First-principles data

formula, system, functional, result
first intermediate in the aqueous cleavage of the Zr-N bond of ZrF3-NHZr(OH)3 (a cluster model of the oxidised surface of a nitride of Zr) by HF2⁻, "3 further explicit waters, etchant at 1 mol/L, a path on which the metal first binds the new group; at this point: with the bond whole and a new group other than water on the metal", B3LYP-D4/C-PCM, Zr-N distance (bond to the leaving group) 2.329 Å; Zr-O distance (new bond) 2.089 Å; angle between the new bond and the bond to the leaving group 91 degrees
gaseous Zr(NEtMe)⁺, "triplet, rearranged, cation of: (ethylmethylamido)zirconium", ωB97X-D3(BJ), Zr-N distance 1.919 Å
gaseous Zr(NMe2)3(OMe), -, PBE0-D3(BJ), Zr-N distance (centre to ligand) 2.045 Å; Zr-O distance (centre to ligand) 1.944 Å; intrinsic atomic orbital charge on the central Zr 1.44 e; Bader charge on the central Zr 2.45 e
intermediate of the gas-phase reaction Zr(N(CH3)2)4 + cyclo[NHSiH2NHSiH2] → Zr(NHSiH2NHSiH2N(CH3)2)(N(CH3)2)3, "singlet, with both the old and the new bonds; second reactant: a molecular model of a silazane ring of two Si; surface modeled: silicon nitride", ωB97X-D3(BJ), Zr-N distance (bond that the reaction breaks) 2.30 Å; Zr-N Mayer bond order (bond that the reaction breaks) 0.40; Si-N distance (bond that the reaction breaks) 1.81 Å; Si-N Mayer bond order (bond that the reaction breaks) 0.85; Zr-N distance (bond that the reaction forms) 2.45 Å; Zr-N Mayer bond order (bond that the reaction forms) 0.32
the intermediate in the aqueous cleavage of the Zr-N bond of Zr(OH)3-NH2 (a cluster model of the oxidised surface of a nitride of Zr) by F⁻, "3 further explicit waters, etchant at 1 mol/L, a path on which the metal first binds the new group; at this point: with the bond whole and a new group other than water on the metal", B3LYP-D4/C-PCM, Zr-N distance (bond to the leaving group) 2.434 Å; Zr-F distance (new bond) 2.043 Å; angle between the new bond and the bond to the leaving group 80 degrees
second intermediate in the aqueous cleavage of the Zr-N bond of ZrF3-NHZr(OH)3 (a cluster model of the oxidised surface of a nitride of Zr) by HF2⁻, "3 further explicit waters, etchant at 1 mol/L, a path on which the metal first binds the new group; at this point: with the bond whole and a new group other than water on the metal", B3LYP-D4/C-PCM, Zr-N distance (bond to the leaving group) 2.284 Å